Relaxed structures from a DFT study of SiH2Cl2 adsorbed on Si-terminated CoSi2(111) precovered with 3.4 acac per nm²

They can include metastable forms and reference structures, such as a clean host or a free molecule. Learned potentials proposed many of the starting structures, and made any amorphous part.

A slab (C25Co48H35O10Si96), relaxed in rev-vdW-DF2 with the first 72 atoms held:
214
Lattice="13.1029 0 0 -6.5515 11.3475 0 0 0 32.5" pbc="T T F"
Si 4.368 0 6
Si 10.919 0 6
Si 1.092 1.891 6
Si 7.643 1.891 6
Si -2.184 3.783 6
Si 4.368 3.783 6
Si 1.092 5.674 6
Si 7.643 5.674 6
Si -2.184 7.565 6
Si 4.368 7.565 6
Si -5.46 9.456 6
Si 1.092 9.456 6
Co 2.184 0 6.772
Co 8.735 0 6.772
Co -1.092 1.891 6.772
Co 5.46 1.891 6.772
Co 2.184 3.783 6.772
Co 8.735 3.783 6.772
Co -1.092 5.674 6.772
Co 5.459 5.674 6.772
Co -4.368 7.565 6.772
Co 2.184 7.565 6.772
Co -1.092 9.456 6.772
Co 5.459 9.456 6.772
Si 0 0 7.544
Si 6.551 0 7.544
Si 3.276 1.891 7.544
Si 9.827 1.891 7.544
Si 0 3.783 7.544
Si 6.551 3.783 7.544
Si -3.276 5.674 7.544
Si 3.276 5.674 7.544
Si 0 7.565 7.544
Si 6.551 7.565 7.544
Si -3.276 9.456 7.544
Si 3.276 9.456 7.544
Si 2.184 0 9.088
Si 8.735 0 9.088
Si -1.092 1.891 9.088
Si 5.46 1.891 9.088
Si 2.184 3.783 9.088
Si 8.735 3.783 9.088
Si -1.092 5.674 9.088
Si 5.459 5.674 9.088
Si -4.368 7.565 9.088
Si 2.184 7.565 9.088
Si -1.092 9.456 9.088
Si 5.459 9.456 9.088
Co 0 0 9.861
Co 6.551 0 9.861
Co 3.276 1.891 9.861
Co 9.827 1.891 9.861
Co 0 3.783 9.861
Co 6.551 3.783 9.861
Co -3.276 5.674 9.861
Co 3.276 5.674 9.861
Co 0 7.565 9.861
Co 6.551 7.565 9.861
Co -3.276 9.456 9.861
Co 3.276 9.456 9.861
Si 4.368 0 10.633
Si 10.919 0 10.633
Si 1.092 1.891 10.633
Si 7.643 1.891 10.633
Si -2.184 3.783 10.633
Si 4.368 3.783 10.633
Si 1.092 5.674 10.633
Si 7.643 5.674 10.633
Si -2.184 7.565 10.633
Si 4.368 7.565 10.633
Si -5.46 9.456 10.633
Si 1.092 9.456 10.633
Si 3.275 1.879 12.12
Si 9.856 1.874 12.146
Si 0.013 3.773 12.149
Si 6.564 3.763 12.132
Si 3.271 5.663 12.148
Si 6.531 7.539 12.142
Si -3.266 9.428 12.129
Si 0.025 11.341 12.129
Si 6.543 11.322 12.132
Si -3.257 5.646 12.153
Si 0.034 7.537 12.16
Si 3.289 9.429 12.152
Co 1.111 9.443 12.95
Co 1.1 1.854 13.009
Co 7.684 1.866 13.011
Co 4.382 3.743 13.002
Co 7.648 5.64 13
Co -2.15 7.537 12.971
Co 7.644 9.404 12.993
Co -2.154 11.304 12.953
Co 4.389 11.316 13.044
Co -2.157 3.764 13.054
Co 1.115 5.659 13.069
Co 4.352 7.533 13.063
Si -4.353 11.311 13.446
Si 5.479 1.863 13.471
Si 2.193 3.759 13.538
Si 5.451 5.657 13.549
Si -4.347 7.547 13.505
Si -1.067 9.456 13.545
Si -1.085 1.881 13.57
Si 8.747 3.775 13.555
Si -1.077 5.675 13.599
Si 5.454 9.434 13.567
Si 2.192 11.331 13.557
Si 2.164 7.598 13.659
Si 3.985 0.612 15.186
Si 7.238 2.541 15.236
Si 7.253 6.353 15.218
Si -2.52 8.216 15.203
Si 0.771 10.044 15.24
Si 7.247 10.104 15.242
Si 10.539 0.666 15.287
Si 0.694 2.549 15.266
Si 3.997 4.439 15.264
Si 10.523 4.441 15.289
Si 0.733 6.299 15.321
Si 3.987 8.211 15.338
Co 1.78 0.667 15.492
Co 5.036 2.529 15.536
Co -4.718 8.253 15.62
Co 8.338 0.672 15.692
Co -1.485 2.582 15.721
Co 1.825 4.407 15.667
Co 8.309 4.47 15.688
Co 5.078 6.331 15.709
Co -1.435 10.123 15.723
Co 5.06 10.131 15.701
Co -1.475 6.334 15.777
Co 1.825 8.172 15.911
Si 2.903 2.483 16.507
Si 6.135 4.407 16.523
Si 9.423 6.353 16.465
Si -3.656 10.15 16.483
Si -0.309 0.641 16.552
Si 6.154 0.704 16.586
Si 9.374 2.59 16.577
Si -0.346 4.445 16.613
Si -0.371 8.223 16.574
Si 6.241 8.2 16.557
Si 2.895 6.244 16.698
Si 2.834 10.158 16.657
H 10.743 0.988 17.873
H 4.267 8.581 17.924
O 2.985 1.899 18.123
O 5.937 3.818 18.147
O -3.886 10.502 18.152
O 0 0.595 18.338
O 6.072 0.988 18.29
O 0.156 4.644 18.314
O 6.599 8.145 18.313
O 9.188 2.792 18.37
O 2.98 5.987 18.439
O 2.625 10.26 18.468
H -1.944 6.449 18.635
C 11.005 1.44 18.828
C 4.543 9.035 18.877
C 12.305 1.156 19.224
H 7.899 5.387 19.195
C -0.055 5.633 19.169
C 5.853 8.747 19.228
C 10.07 2.374 19.255
C 6.513 3.79 19.323
H -1.908 9.039 19.341
C 3.544 9.887 19.341
C -3.339 10.6 19.336
C 3.114 1.758 19.407
C 6.414 1.28 19.516
C -1.47 5.95 19.506
C 2.388 6.24 19.584
H -2.042 5.026 19.662
H 6.287 5.877 19.712
H -3.548 8.51 19.74
C 7.042 5.085 19.834
C 1.006 6.264 19.827
H 3.953 3.64 19.913
C -2.82 9.321 19.906
H 0.681 10.696 19.87
C 3.281 0.485 19.989
C 6.615 2.578 20.011
H 2.189 3.584 19.994
C 3.103 3.007 20.217
H 7.245 9.963 20.288
C 6.619 0.092 20.403
H -1.553 6.605 20.383
H 4.163 7.138 20.402
C -0.167 1.516 20.53
H 0.07 2.595 20.543
C 6.597 9.089 20.475
H 0.778 0.97 20.646
C 9.965 2.969 20.625
H 9.392 3.902 20.595
H -0.903 10.966 20.613
H 9.467 0.028 20.739
C 3.332 6.494 20.724
H 0.719 6.796 20.739
H 7.259 8.25 20.738
C 3.343 10.366 20.74
H 7.365 5.027 20.883
H 3.547 0.473 21.048
H 6.963 2.638 21.044
H -2.569 9.397 20.973
H 10.955 3.162 21.058
H 3.771 5.54 21.066
H 9.444 2.272 21.304
H 3.164 2.806 21.295
H 5.939 9.304 21.325
H 2.633 9.697 21.26
H 4.279 10.367 21.31
H 7.09 0.362 21.358
H 12.272 1.303 21.381
H 2.815 6.946 21.582
